Calculated properties

Q: What does RPBE ΔSCF on r²SCAN+rVV10 geometries give for a surface Co atom (bonded to 9 Co, and to S of the adsorbate; 0.1 Å above the adsorbate-free surface's top heavy atom; one of 2 alike) beside intact adsorbed H2S on bare Co(0001) surface (adsorbate coverage of 1.19 per nm²) (remark: its calibration, in a metal, may not carry over; at best metastable, as a reacted form is lower; about the mean of a spin-split line)?
A: The Co 2p3/2 binding energy (referenced to the Fermi level, calibrated to one measured line) is 778.17 eV.